DFT results

| crystal | space group | case | method | remark | formation energy relative to that of Cl's most stable site (extreme Zr-rich limit, where a native defect costs no energy) [eV] | formation energy relative to that of Cl's most stable site (extreme Si-rich limit, where a native defect costs no energy) [eV] | formation energy relative to that of Cl's most stable site (chemical potentials midway between their two extremes) [eV] |
|---|---|---|---|---|---|---|---|
| orthorhombic zirconium disilicide | Cmcm | off-center substitutional Cl at the Zr site | RPBE | not checked against measurements | 4.48 | 0.04 | 2.26 |